Computed values

orthorhombic C3GeSn2Zr2 (Cmm2) by r²SCAN (remark: doubtful: it includes the strain energy of another functional's geometry) => enthalpy of mixing ΔH_mix from the P-43m end members Sn4GeC3 and Zr4GeC3 45.85 meV/atom